DFT results

F at the coincidence interface of Ru(0001) with O-terminated α-quartz SiO2(0001), one solute atom per 0.82 nm², matched at 13:4 surface cells, rotated by 13.9°, SiO2 strained by -0.9% and -0.9% by DFT-r2SCAN (remark: this method missed its lab check; an idealized interface, with no sites tried inside the SiO2; a lower, rearranged form isn't counted; may depend strongly on the coverage; the fracture surfaces are metastable; the bare oxygen-rich face may have a lower form) → free-surface minus interface segregation energy per solute atom (Rice-Wang, negative = embrittling), with the solute on the Ru fracture surface -1.01 eV, change in work of separation per unit area (solute on the Ru fracture surface) -0.20 J m⁻²